DFT results

| compound | symmetry | system | theory | net spin moment of the cell [μB] | largest spin moment on one atom [μB] |
|---|---|---|---|---|---|
| CrScS3 | R-3, no. 148 | neutral Sc-on-Cr antisite defect, 30 atoms/cell | mBEEF | 15 | 3.033 |